trigonal Mn2Cr5SbO12(11-22) slab [P-3m1] / r2SCAN (remark: may be polar) / surface energy σ: 1.69 J/m²
monoclinic Li3SrCaPN4(1 2 -1) slab [P2_1] / r2SCAN / surface energy σ: 0.93 J/m²
monoclinic LiSrCu(1 0 0) slab [C2/m] / r2SCAN / surface energy σ: 0.36 J/m²
WSi2 [Cccm], (131) surface / r2SCAN / surface energy σ: 2.35 J/m²
hexagonal NaSr5Mn6O18(10-10) slab [P6_3] / r2SCAN / surface energy σ: 0.88 J/m²
monoclinic Tl2Cd7Te10(2 0 1) slab [C2] / r2SCAN+rVV10 / surface energy σ: 0.39 J/m²
orthorhombic Rb2Co3Ga13(0 0 1) slab [Pmma], ISPIN = 1 / r2SCAN+rVV10 / surface energy σ: 0.44 J/m²
TaIr7 [P-6m2], (10-10) surface / r2SCAN / surface energy σ: 2.77 J/m²
cubic Pt3Ga3Ge4(3 2 1) slab [Im-3m] / r2SCAN / surface energy σ: 0.76 J/m²
tetragonal Cs2Ba4NiZn4Si29(1 1 2) slab [I-4], ISPIN = 1 / r2SCAN / surface energy σ: 0.92 J/m²
MgMo2O4 [Fd-3m], (100) surface / r2SCAN+U / surface energy σ: 1.68 J/m²
cubic HgSc2Se4(3 1 1) slab [Fd-3m] / r2SCAN / surface energy σ: 0.54 J/m²
hexagonal Ba3Ca4H12BrCl(21-30) slab [P-6] / r2SCAN / surface energy σ: 0.47 J/m²
KCuHfSe3 [P21/m], (100) surface / r2SCAN / surface energy σ: 0.26 J/m²
triclinic LiZn3InS5(1 2 1) slab [P1] / r2SCAN / surface energy σ: 0.65 J/m²
In5Ga3N8 [P-4], (102) surface / r2SCAN / surface energy σ: 1.65 J/m²
hexagonal Ti5CuAl3(10-11) slab [P6_3/mcm] / r2SCAN / surface energy σ: 2.03 J/m²
HgAl2SiO6 [P21/c], (110) surface / r2SCAN (remark: perhaps lowered by a distortion) / surface energy σ: 0.94 J/m²
rhombohedral SrCu2Al(11-26) slab [R-3m] / r2SCAN / surface energy σ: 1.04 J/m²
orthorhombic NaBa2Y3Ag3Te9(0 1 0) slab [Cmcm] / PBEsol / surface energy σ: 0.33 J/m²
Sr3Sc2Te2O12 [R-3], (11-20) surface / r2SCAN (remark: may be polar) / surface energy σ: 1.58 J/m²
hexagonal ThZr2(0001) slab [P6/mmm] / r2SCAN / surface energy σ: 1.62 J/m²
NbWB [Cmcm], (001) surface / r2SCAN / surface energy σ: 3.83 J/m²
orthorhombic La2Zn2O5(0 0 1) slab [Pnma] / r2SCAN / surface energy σ: 0.97 J/m²